{"formula": "tBuOH adsorbed on bare Ir(111)", "case": "0.98 intact molecules per nm²", "xc": "rev-vdW-DF2", "shortest O_ads–Ir_surf bond distance [Å]": 2.27}